First-principles data

Calculations on an atomically thin sheet of W<sub>12</sub>PS<sub>11</sub>Se<sub>12</sub> with DFT-PBEsol yield a highest spin magnetic moment among all atomic sites of 0.132 Bohr magnetons.
Calculations on the KTlI<sub>2</sub> (1 1 0) surface (P4/mmm, no. 123) (12.2 Å film) with DFT-PBE yield an electron affinity of 2.65 eV.
With DFT-PBEsol, we obtain for HfCo<sub>2</sub> (Fd-3m, no. 227) a N(E) within ~0.4 eV of E<sub>F</sub> of 1.286 states/eV per atom.
Calculations on the (11-20) surface of Li2HCl (R-3m) (5.0 Å film) with PW91 (remark: doubtful: it includes the strain energy of another functional's geometry) yield a surface energy of 0.32 J/m2.
Calculations on BaFe<sub>2</sub>P<sub>2</sub>O<sub>8</sub> (P-1, no. 2) with DFT-PBE yield a magnetic moment of 0.62 Bohr magnetons per atom.
With hybrid DFT (HSE06), we obtain for an atomically thin sheet of NiSn<sub>3</sub>O<sub>4</sub> a calculated band-gap energy of 2.47 eV.
With DFT-PBEsol, we obtain for the thortveitite-type indium digermanate (1 1 0) surface (5.2 Å film) an electron affinity of 5.82 eV.
Calculations on the pyrite-type palladium diantimonide (0 0 1) surface (9.7 Å film) with DFT-PBEsol (remark: doubtful: the cells may differ in a second way, such as a distortion that only some of them made, so their differences needn't come from the stated change) yield a N(E) within ~0.2 eV of E<sub>F</sub> of 0.434 states/eV per atom.
Calculations on Ge substituting for Sb (next to 3 Se and 3 Te) in Sb<sub>2</sub>SeTe<sub>2</sub> (R3m, no. 160) (1 in 14) with PBE+D3(BJ) (remark: doubtful) yield a substitution energy E<sub>sub</sub> of 0.28 eV.
Calculations on a neutral P vacancy in AlB3P2Sb2 (Cmm2) (32-atom cell) with DFT (r2SCAN) yield a N(E) within ~0.4 eV of E<sub>F</sub> of 0.132 states/eV per atom.
With SevenNet-l3i5 (machine-learned potential), we obtain for Cd<sub>4</sub>SnSiO<sub>8</sub> (P2/m, no. 10) an enthalpy of formation of -1.45 eV/atom.
With DFT-PBEsol, we obtain for the (001) surface of NaZnF3 (Pnma) (10.8 Å film) a mean nearest-neighbour distance of 2.052 angstrom, a vertical distance between the film's topmost and bottommost nuclei of 9.881 angstrom and a smallest interatomic separation of 1.899 angstrom.
With DFT (r2SCAN), we obtain for the (010) surface of Pd2SiGe (Pmc21) (12.3 Å film) a surface energy of 1.60 J/m2.
With DFT-PBEsol, we obtain for the (110) surface of HfTi2N3 (I4/mmm) (8.7 Å film) a mean nearest-neighbour distance of 2.056 angstrom, a vertical distance between the film's topmost and bottommost nuclei of 6.650 angstrom and a smallest interatomic separation of 1.988 angstrom.
With DFT (r2SCAN), we obtain for Si<sub>3</sub>Ge (P-4m2, no. 115) a mean atomic volume of 20.7 Å³ per atom.
Calculations on PbSnO<sub>2</sub> (Pmm2, no. 25) with rVV10 yield an enthalpy of formation of -1.35 eV/atom.
Calculations on the Ti<sub>2</sub>SiGe (1 0 0) surface (Pmn2<sub>1</sub>, no. 31) (9.2 Å film) with DFT (LDA) yield a work function φ of 4.17 eV.
With RPBE, we obtain for the (100) surface of FeCoNi (Imm2) (4.9 Å film) a work function φ of 3.76 eV.
Calculations on Se substituting for P (next to 2 P) in HgP4 (P21/c) (1 in 24) with PET-MAD-S 1.6 (machine-learned potential) yield a substitution energy E<sub>sub</sub> of 0.52 eV.
Calculations on TaNb<sub>2</sub>VP<sub>4</sub> (Cm, no. 8) with DFT-PBEsol yield a mean atomic volume of 14.9 Å³ per atom.
With MACE-MPA-0+D3(BJ) (machine-learned potential), we obtain for BiSbSe<sub>2</sub>Te (R3m, no. 160) a G<sub>H</sub> of 16.27 GPa, an E<sub>Hill</sub> of 42.59 GPa, a single-crystal elastic constant C11 of 68.66 GPa, a single-crystal elastic constant C12 of 28.22 GPa, a single-crystal elastic constant C13 of 26.53 GPa and a single-crystal elastic constant C33 of 43.41 GPa.
With r2SCAN+rVV10, we obtain for HfSn<sub>3</sub>O<sub>8</sub> (C2, no. 5) a calculated band-gap energy of 3.03 eV.
With DFT-PBEsol, we obtain for the (100) surface of CeRu2Si2 (I4/mmm) (8.3 Å film) a N(E) within ~0.2 eV of E<sub>F</sub> of 1.437 states/eV per atom, a spin polarization near the Fermi level of 19.13 % and a highest spin magnetic moment among all atomic sites of 0.226 Bohr magnetons.
Calculations on Si<sub>5</sub>C<sub>7</sub> (Cm, no. 8) with DFT (r2SCAN) yield a lattice parameter a of 12.70 angstrom, a unit cell dimension b of 2.769 angstrom, a lattice constant c of 7.285 angstrom, a theoretical density of 2.959 g/cm3, a mean nearest-neighbour distance of 1.707 angstrom and a β (conventional cell) of 100.3 degrees.
Calculations on the Ba<sub>2</sub>CdAs<sub>2</sub> (1 0 0) surface (Cmc2<sub>1</sub>, no. 36) (6.8 Å film) with DFT (r2SCAN) yield an ionization energy of 3.43 eV.
Calculations on Hf<sub>3</sub>Ti<sub>3</sub>Cr<sub>2</sub>N<sub>8</sub> (Immm, no. 71) with DFT (r2SCAN) yield a mean atomic volume of 10.3 Å³ per atom.
Calculations on the TaW<sub>6</sub> (0 0 1) surface (C2/m, no. 12) (7.0 Å film) with DFT-PBEsol yield a mean nearest-neighbour distance of 2.620 angstrom, a vertical distance between the film's topmost and bottommost nuclei of 5.611 angstrom and a smallest interatomic separation of 2.590 angstrom.
With SevenNet-0 (machine-learned potential), we obtain for a neutral Th-on-Rh antisite (next to 6 Ga and 3 Th) in ThRhGa (P31m) (27-atom cell, from the pure elements) a formation enthalpy of 3.13 eV.
Calculations on the (11-20) surface of AgHF2 (R-3m) (9.3 Å film) with DFT-PBE yield an electron affinity of 3.98 eV.
Calculations on a neutral Ta vacancy in Li2TaNbO6 (R3) (40-atom cell, from the pure elements) with PW91 (remark: doubtful: it includes the strain energy of another functional's geometry) yield a formation enthalpy of 17.56 eV.
With PBE+D3(BJ), we obtain for an atomically thin sheet of B<sub>6</sub>C<sub>3</sub>SeS<sub>2</sub> (remark: doubtful) an ionization energy of 4.76 eV.
Calculations on In<sub>2</sub>GaAlSbAs<sub>3</sub> (Cm, no. 8) with DFT-PBE yield a Sb–neighbour distance averaged over the 4 closest atoms of 2.727 angstrom and an As–neighbour distance averaged over the 4 closest atoms of 2.605 angstrom.